| crystal | symmetry | method | energy of formation [eV per atom] |
|---|---|---|---|
| YGdF₆ | P3̄ | DFT (r2SCAN) | -4.43 |
| Li₈Sb₂O₁₀ | P1̄ | DFT (r2SCAN) | -1.87 |
| Sr2CoSi2O7 | P-421m | DFT (r2SCAN) | -2.92 |
| MnY₂S₄ | Cmc2₁ | r2SCAN+rVV10 | -2.02 |